| formula | space group | system | functional | result | observed |
|---|---|---|---|---|---|
| YZn3P3 | P63/mmc | - | vdW-DF-C09 | calculated smallest direct gap 1.212 eV | - |
| CdF₂Se₂Sr₂ | P4̄m2 | keeping the Ba₂CdSe₂F₂ lattice | r²SCAN | calculated smallest direct gap 1.941 eV | - |
| AlBN2 | R3m | at 5 GPa | PBEsol | calculated smallest direct gap 3.615 eV | - |
| In2CdF4 | I4/mmm | +2.4% biaxial strain in the (001) plane | PBEsol0 | calculated smallest direct gap 2.476 eV | - |
| Mg₄Se₅Zn | I4/m | - | LDA | calculated smallest direct gap 1.203 eV | - |
| F₆GaSc | Fm3̄m | - | HSE06 | calculated smallest direct gap 9.221 eV | - |
| Cs₄Pt₂S₂SeTe | Cm | - | DD-PBE0 | calculated smallest direct gap 2.578 eV | - |
| MgSSe₇Zn₇ | P3m1 | - | PBEsol | calculated smallest direct gap 1.339 eV | - |
| CdP₂Si chalcopyrite | - | +3.6% strain along [110], no Poisson relaxation | RS-DDH | calculated smallest direct gap 1.838 eV | unstrained CdP2Si (chalcopyrite, I-42d): smallest direct gap 2.75 eV (300 K, A, B, C transitions unresolved, electroreflectance) |
| Cd4SSe3 | I-42m | - | r2SCAN+D3(BJ)-ATM | calculated smallest direct gap 1.146 eV | - |
| BeCd₃Te₄ | Pmm2 | - | DD-r2SCANH | calculated smallest direct gap 2.224 eV | - |
| PbSnSrTe₃ | Imm2 | - | HSE06 | calculated smallest direct gap 1.479 eV | - |
| AgBS2 | I-42d | -2% biaxial strain in the (001) plane | M06-HF | calculated smallest direct gap 7.919 eV | - |
| AlBeGaSe₄ | I4̄ | (001) plane strained biaxially by +1.6% | TASK | calculated smallest direct gap 3.007 eV | - |
| MgCd4Te5 | R3m | +1.5% uniaxial strain along [1-100] | r2SCAN+rVV10 | calculated smallest direct gap 1.348 eV | - |
| Ca₄O₅Zn | I4 | [001], [110] shear strain component = +5.4% | HSE06 | calculated smallest direct gap 4.788 eV; energy relative to the unstrained cell 9.030 meV/atom; shear stress 4.102 GPa | - |